First-principles data

When orthorhombic Sc₄AsS₃ (Cmmm, no. 65) is calculated with rMS-RPBEl, the density of electronic states g(E) within roughly 0.4 eV on either side of the Fermi level is 0.464 states/eV per atom.
We ran HSE on the neutral nickel vacancy (site 2 of 3) in monoclinic IrPd₃Ni₄Si₈ (iridium palladium nickel silicide) (Cm, no. 8) (32-site supercell) and found that its density of electronic states g(E) within roughly 0.4 eV on either side of the Fermi level is 0.237 states/eV per atom.
When a substitutional niobium impurity at the hafnium site (site 4 of 4) in monoclinic ordered Hf₀.₈₇₅Ti₀.₁₂₅C (C2/m, no. 12) (1 in every 14 substituted) is calculated with r2SCAN+SOC, the density of electronic states g(E) within roughly 0.4 eV on either side of the Fermi level is 0.141 states/eV per atom.
We ran r²SCAN on a substitutional indium impurity at the antimony site in famatinite Cu₃SbS₄ (1 in every 4 substituted) and found that its density of electronic states g(E) within roughly 0.4 eV on either side of the Fermi level is 0.388 states/eV per atom.
We ran MS0 on NiAgCu2 (P4/mmm) and found that its density of electronic states g(E) within roughly 0.4 eV on either side of the Fermi level is 0.675 states/eV per atom.
When LaZnAl2Si (I4mm) is calculated with r2SCAN+SOC, the density of electronic states g(E) within roughly 0.4 eV on either side of the Fermi level is 0.427 states/eV per atom.
When ScNi2Ge3 (Fmmm) is calculated with BEEF-vdW, the density of electronic states g(E) within roughly 0.4 eV on either side of the Fermi level is 0.513 states/eV per atom.
When neutral antisite niobium on the tantalum sublattice in cubic Ti-Ta-Nb-Ir compound TiTaNbIr (F4̄3m, no. 216) (32-site supercell) is calculated with r2SCAN-L, the density of electronic states g(E) within roughly 0.4 eV on either side of the Fermi level is 0.818 states/eV per atom.
We ran r2SCAN+SOC on monoclinic MgSc₂ZrO (magnesium scandium zirconium oxide) (P2/m, no. 10) and found that its density of electronic states g(E) within roughly 0.4 eV on either side of the Fermi level is 0.618 states/eV per atom.
We ran HSE06+D3(BJ) on a neutral selenium self-interstitial in orthorhombic Ta₃MoS₆Se₂ (Imm2, no. 44) (24-site supercell) and found that its density of electronic states g(E) within roughly 0.4 eV on either side of the Fermi level is 0.231 states/eV per atom.
When the neutral carbon vacancy (next to 6 Hf) in tetragonal Hf₃TiC₂N₂ (P4/mmm, no. 123) (32-site supercell) is calculated with GGA-PBEsol, the density of electronic states g(E) within roughly 0.4 eV on either side of the Fermi level is 0.322 states/eV per atom.
We ran DFT-LDA on hexagonal Sc₂AsTe (P6₃/mmc, no. 194) and found that its density of electronic states g(E) within roughly 0.4 eV on either side of the Fermi level is 0.479 states/eV per atom.
When Ti9Zn3C2N (P-3m1) is calculated with r2SCAN+D3(BJ), the density of electronic states g(E) within roughly 0.4 eV on either side of the Fermi level is 0.588 states/eV per atom and the ΔH_mix relative to Ti₃ZnN (Pm3̄m) and Ti₃ZnC (Pm3̄m) is -1.994 meV atom⁻¹.
We ran GGA-PBEsol on a substitutional tin impurity at the gold site in hexagonal Nb-Au compound NbAu₂ (P6/mmm, no. 191) (1 in every 18 substituted) and found that its density of electronic states g(E) within roughly 0.4 eV on either side of the Fermi level is 0.589 states/eV per atom.
We ran r²SCAN on Al substituting for Si in B20 NiSi (P213) (1 in 16) (remark: doubtful: the average over energy may be far from the value at the Fermi level itself, and can even change the other way) and found that its density of electronic states g(E) within roughly 0.4 eV on either side of the Fermi level is 0.305 states/eV per atom.
We ran HSE on Bi substituting for As (next to 4 Y and 2 Zr) in Y3ZrAs4 (Cmmm) (1 in 16) and found that its density of electronic states g(E) within roughly 0.4 eV on either side of the Fermi level is 0.218 states/eV per atom.
We ran GGA-PBEsol on Fe substituting for Cu in PdCu2In (P4/mmm) (1 in 16) and found that its density of electronic states g(E) within roughly 0.4 eV on either side of the Fermi level is 0.400 states/eV per atom, its spin polarization around the Fermi energy is -11.13 %, its total magnetization of the cell is 2.16 μ_B and its largest on-site spin moment is 2.500 μ_B.
When a substitutional iron impurity at the titanium site (site 1 of 2) in tetragonal HfTi₅Nb₂N₈ (hafnium titanium niobium nitride) (I4/mmm, no. 139) (20% Fe doping) is calculated with r²SCAN (remark: doubtful), the density of electronic states g(E) within roughly 0.4 eV on either side of the Fermi level is 0.446 states/eV per atom, the spin polarization around the Fermi energy is -4.05 %, the total magnetization of the cell is 3.634 μ_B and the largest on-site spin moment is 3.320 μ_B.
When a substitutional zirconium impurity at the titanium site (4-fold site) in rhombohedral Ti₈C₅ (titanium carbide) (R3̄m, no. 166) (12.5% Zr doping) is calculated with GGA-PBEsol, the density of electronic states g(E) within roughly 0.4 eV on either side of the Fermi level is 0.526 states/eV per atom.
We ran GGA-PBEsol on a substitutional sulfur impurity at the selenium site (site 1 of 3) in triclinic Sn₅TeSe₅ (P1̄, no. 2) (1 in every 15 substituted) and found that its density of electronic states g(E) within roughly 0.4 eV on either side of the Fermi level is 0.428 states/eV per atom.
When neutral antisite silicon on the germanium sublattice (site 1 of 4) in trigonal Sn₇Ge₄Si (P3m1, no. 156) (36-site supercell) is calculated with optB88-vdW, the density of electronic states g(E) within roughly 0.4 eV on either side of the Fermi level is 0.141 states/eV per atom.
We ran DFT-LDA on hexagonal MnFe₆Ge₆ (manganese iron germanide) (P6/mmm, no. 191) and found that its density of electronic states g(E) within roughly 0.4 eV on either side of the Fermi level is 0.945 states/eV per atom, its spin polarization around the Fermi energy is -51.61 % and its largest on-site spin moment is 3.429 μ_B.
When a neutral Si-on-Pd antisite (site 1 of 3) in Sr2MgPd4Si3 (P-4m2) (40-atom cell) is calculated with GGA-PBEsol, the density of electronic states g(E) within roughly 0.4 eV on either side of the Fermi level is 0.474 states/eV per atom.
When the neutral lutetium vacancy in hexagonal LuIr₃B₂ (lutetium iridium boride) (P6/mmm, no. 191) (36-site supercell) is calculated with r²SCAN, the density of electronic states g(E) within roughly 0.4 eV on either side of the Fermi level is 0.339 states/eV per atom.